When the (110) surface of GaSb (F-43m) is measured, the ionisation energy is 4.76 eV (single crystal, (110) face, photoelectric threshold). Calculations on a (110) slab of zincblende GaSb (slab thickness = 13.2 Å) with PBE yield an IP of 4.50 eV.